First-principles data

We ran DFT-PBEsol on a neutral Ba vacancy in Ba2MgCu2 (P4/mbm) (40-atom cell) and found that its DOS within ~0.4 eV of E_F is 0.650 states/eV per atom.
We ran DFT-HSE06 on a Cd substitutional on Tl (Cd_Tl) in orthorhombic HfCuTlSe3 (Cmcm, #63) (25% Cd-doped) and found that its theoretical gap between the highest occupied and lowest unoccupied levels is 0.338 eV, its net spin magnetization integrated over the cell is 0.998 μ_B and its highest spin moment of any atom is 0.270 μ_B.
When the (001) surface of Na3BrI2 (Immm) (13.3 Å film) is calculated with DFT-HSE06, the theoretical band gap is 4.13 eV.
We ran DD-r²SCANH on a neutral Sn vacancy (site 1 of 2) in HfSn3O8 (Immm) (24-atom cell) (remark: doubtful) and found that its theoretical largest energy gap near the Fermi level is 1.177 eV.